Mg18Ba5Ge13 (P-62m, No. 189); r2SCAN; mean atomic volume: 23.3 A^3/atom
Ta5WCrC5 (Cm); r2SCAN; mean atomic volume: 12.2 A^3/atom
Lu4Zr3O12 (P-1); r²SCAN+rVV10; enthalpy of formation: -3.88 eV per atom
BaSc8As4Se6 (P2/m); r2SCAN; B0: 65 GPa
Ac2Si2S7 (Pc, No. 7); r2SCAN; ρ: 4.56 g/cm^3; formation energy with respect to competing phases: 9 meV/atom; energy of cohesion: 5.00 eV per atom
ULi2N2 (P-3m1, No. 164); r²SCAN+D4; enthalpy of formation: -1.12 eV per atom
InSc3BaON (P4/nmm, No. 129), (001) slab; r2SCAN; WF: 1.82 eV
TcSn4Hg3Ag7LiTe8Se8 (P1, No. 1); r²SCAN+rVV10; largest atomic magnetic moment: 3.13 μ_B; saturation magnetization: 0.00 T; energy advantage of parallel spin alignment over the best alternative arrangement: -26 meV per magnetic atom